DFT results

Calculations on Ni(dmap) adsorbed on Al-terminated NiAl(100) (dmap: 1-dimethylamino-2-propoxide) with rev-vdW-DF2 yield a C-N bond length within the adsorbate of 1.49 Å.